Simulation summary

In₂GaAlP₄ (Pm), uniaxial strain ε = -2% along [010]; r²SCAN; atomic volume 23 Å3/atom
HfZrSnS6 (Cm); rVV10; atomic volume 23 Å3/atom